crystal & space group & method & highest longitudinal-optic (LO) polar mode frequency [1/cm] \\
\hline
ordered Mg$_{0.5}$Cd$_{0.5}$S & I$\bar{4}$2d, tetragonal & r2SCAN & 395 \\
Be2TeSe & P-4m2 & r2SCAN & 530 \\
Ca$_{2}$HoTaO$_{6}$ & P2$_{1}$/c, monoclinic & r2SCAN & 718 \\
RbSbO$_{2}$ & C2/c, monoclinic & r2SCAN & 655 \\
LiAgV$_{2}$O$_{4}$F$_{4}$ & P2/c, monoclinic & r2SCAN & 979 \\
Ca$_{2}$Mo$_{3}$O$_{8}$ & P6$_{3}$mc, hexagonal & r²SCAN+U and HSE06 & 671 \\
thallium manganese chloride & Pnma, orthorhombic & r²SCAN+U+rVV10 and HSE06 & 278 \\
nickel selenite & Pnma, orthorhombic & r²SCAN+U and HSE06 & 796 \\
Dy2GeO5 & C2/c & r2SCAN & 864 \\
orthorhombic lanthanum titanium trioxide & - & PBEsol+U & 656 \\
ZnInAsTe & R3m, rhombohedral & r²SCAN and r²SCAN+rVV10 & 243 \\
La$_{3}$VO$_{6}$ & Cmc2$_{1}$, orthorhombic & r²SCAN+U and HSE06 & 654 \\
BaIn2Te4 & Cccm & r²SCAN and r²SCAN+rVV10 & 184 \\
Sr3Mo2N6 & Imm2 & r2SCAN & 921 \\
YCuOTe & P4/nmm, tetragonal & r2SCAN & 547 \\
yttrium oxynitrate & Pcca, orthorhombic & r²SCAN and r²SCAN+rVV10 & 1665 \\